Calculated properties

triclinic Ga$_{4}$B$_{2}$Sb$_{3}$P$_{3}$ [P1, no. 1] by optB88-vdW (remark: doubtful: it includes the strain energy of another functional's geometry) => Ga$_{2}$BP$_{3}$–Ga$_{2}$BSb$_{3}$ mixing energy (Cc endmembers as reference) 89.37 meV/atom
Ga4B2Sb5P [P1] by r²SCAN (remark: doubtful: it includes the strain energy of another functional's geometry) => Ga$_{2}$BP$_{3}$–Ga$_{2}$BSb$_{3}$ mixing energy (Cc endmembers as reference) 49.07 meV/atom